First-principles data

Formula & Symmetry & System & Method & Remark & Result \\
\hline
Cu4Sb4Se3STe4 & #6 & -1% (001) biaxial strain & r²SCAN+D3(BJ) & doubtful & hole effective mass (harmonic mean over directions) 0.394 m_e \\
Ir4Rh4Zn4Al3Ga & #111 & - & optPBE-vdW & doubtful & density of electronic states g(E) within roughly 0.4 eV on either side of the Fermi level 0.310 states/eV per atom \\
Ag2Cu7Sn3 & #156 & - & DFT-PBEsol & - & density ρ 9.413 g/cm^3; average nearest-neighbor distance 2.624 Å; a-axis length 4.382 Å; unit-cell parameter c 10.79 Å; mean distance d_avg of the 14 nearest atoms from the Ag site 2.881 Å \\
SnSi3O8 & Immm & - & HSE06@PBE & - & calculated direct band gap 5.700 eV \\
Sc4Te3S4 & C2/m & - & DFT-HSE06 & - & V/N 23.6 Å^3/atom \\
HfZrTi2O8 & P422 & - & DFT-HSE06 & - & calculated Eg 4.66 eV \\
TaNbWMo & P-43m & - & DFT-r2SCAN & - & calculated Eg 0.00 eV \\
NaCuSe & #67 & -1% (001) biaxial strain & DFT-HSE06 & - & photon energy at which the absorption coefficient reaches 10 μm⁻¹ 4.015 eV; reflectivity at 589 nm 15.34 %; index of refraction at 589 nm 2.288; optical constant k at λ = 589 nm 0.000; index of refraction at 193 nm 1.964; optical constant k at λ = 193 nm 1.529 \\
Ca2VO4 & I-42d & no spin & LDA+U & doubtful: it includes the strain energy of another functional's geometry & relative energy vs. FM start 771.6 meV per V atom \\
Ti3TaC2N2 & R-3m & - & SG4 & doubtful: it includes the strain energy of another functional's geometry & ΔHf -1.35 eV per atom \\
CaOsFeP2 & #119 & - & DFT-PBEsol & - & elastic stiffness constant C33 143.0 GPa; elastic stiffness constant C44 87.44 GPa; Voigt-Reuss-Hill Poisson ratio ν_VRH 0.202; speed of sound (longitudinal, polycrystalline) 5.654 km/s; vt (polycrystal) 3.455 km/s; Debye temperature (elastic) 460.6 K \\
Si3Ge5 & #160 & - & WC & doubtful: it includes the strain energy of another functional's geometry & ΔHf 0.02 eV per atom \\